Q: What does DFT (r2SCAN) give for the aluminum-oxygen pair (Al$_\text{La}$–O$_\text{i}$) in A-La$_2$O$_3$ (net charge -2 e) (remark: such values missed their lab check)?
A: The initial-state E$_B$(defective) − E$_B$(pristine) for O 1s, averaged over 2 atoms 4.2 Å from the defect center is -0.23 eV and the ΔE$_B$(O 1s) w.r.t. perfect bulk (initial-state approx., 1 atom, 5.5 Å from defect center) is -0.43 eV.

Q: What does DFT (r2SCAN) give for Ar bound to the Si vacancy in orthorhombic ZrSi$_2$ [Cmcm] (minimum-energy site among the crystallographically distinct Si positions) (remark: not checked against measurements; includes the vacancy's move to another kind of site)?
A: The log₁₀ c$_v$ for 50% Ar trapping at 100 °C (c$_v$ in vacancies per host atom) is -49.6, the log₁₀ c$_v$ for 50% Ar trapping at 400 °C (c$_v$ in vacancies per host atom) is -27.7 and the log₁₀ c$_v$ for 50% Ar trapping at 800 °C (c$_v$ in vacancies per host atom) is -17.5.

Q: What does rev-vdW-DF2 give for an ordered monolayer of the phosphonic acid C12H11O3P (R-PO(OH)2 → RPO3H* + ½ H2, R = biphenyl-4-yl) on bare Pt(111) surface (4.28 molecules/nm², 2 per cell) (remark: this kind of calculation missed its lab check)?
A: The monolayer thickness (top atom of the uncoated surface to top atom of the molecules, excluding H) is 10.8 Å.

Task: estimate the r2SCAN ΔSCF on HSE06 geometries result for a Si atom (bonded to 4 O at 1.60 to 1.63 Å; 2.9 Å from the defect's centre; 4.3 Å into the amorphous SiO2 from the interface) at an O vacancy (charge +2; 1.9 Å into the amorphous SiO2 from the interface) in a stack of orthorhombic Hf$_{0.5}$Zr$_{0.5}$O$_2$(100) slab supported on non-crystalline SiO$_2$ (remark: atoms' shifts narrowly missed their lab check; one small model of the interface; the alloy is an ordered stand-in; includes a wider rearrangement of the stack; atoms move off their sites; the defect has rebonded away from its first site; the frozen core made Si's shifts 12% too large in test molecules).
Answer: Si 2p chemical shift from the average binding energy in the bulk-like region of the amorphous SiO$_2$ in the absence of the defect 0.39 eV

Task: estimate the r2SCAN on HSE06 geometries result for niobium on the aluminum site (Nb$_\text{Al}$) in α-Al$_2$O$_3$ (charge 0, spin 1, about C3 symmetry, nucleus: Al with 6 O at 1.82 to 1.99 Å, 3.24 Å from the atom with the most spin, mean of 3 alike) (remark: the isotropic part lacks core polarization).
Answer: a$_{iso}$(²⁷Al) 8.27 MHz and b(²⁷Al) = (A$_∥$ − A$_{iso}$)/2 0.67 MHz

Q: What does PBEsol (partly with r2SCAN force constants) + T-matrix and Boltzmann transport give for Ir on Al's site in wurtzite AlN [P63mc] (charge -1, 3 unpaired electrons, no free-carrier scattering, 1e20 defects/cm³) (remark: the same calculation in r2SCAN missed its lab check on dopants that give free carriers; the defect's scattering is probably a little low; leaves out scattering by the defect's spin or reorientation)?
A: The mean phonon scattering rate at 2 THz due solely to defect-induced IFC changes is 0.76 ns⁻¹, the mean phonon scattering rate at 3 THz due solely to defect-induced IFC changes is 7.4 ns⁻¹, the mean phonon scattering rate at 4 THz due solely to defect-induced IFC changes is 240 ns⁻¹, the mean phonon scattering rate at 6 THz due solely to defect-induced IFC changes is 100 ns⁻¹, the mean phonon scattering rate at 8 THz due solely to defect-induced IFC changes is 120 ns⁻¹ and the mean phonon scattering rate at 12 THz due solely to defect-induced IFC changes is 100 ns⁻¹.

Task: estimate the HISS result for an N-Ga2Al dangling bond near the polar Al$_{0.25}$Ga$_{0.75}$N/Si$_3$N$_4$ interfaces (0.8 Å into the Al0.25Ga0.75N from interface 2, the N face, (000-1), of Al0.25Ga0.75N against Si3N4, total charge 0, reaction: N-H → bare N + H on a nearby anion) (remark: one path at one site in one model; not checked against measurements).
Answer: barrier for the forward reaction 2.14 eV, reverse barrier 1.20 eV and reaction energy ΔE$_r$ (E$_{FS}$ − E$_{IS}$) 0.95 eV

Q: What does r2SCAN on r2SCAN+rVV10 geometries give for a C atom (bonded to 3 H and C) of intact adsorbed HNEtMe on clean Rh(111) surface (adsorbate coverage of 1.01 per nm²)?
A: The atoms-in-molecules (AIM) charge on C in the ground state is 0.02 e, the C Bader charge (core-hole state, incl. hole charge) is -1.12 e and the adsorbate Bader electron gain in the core-hole state (overstates charge transfer) is 0.36.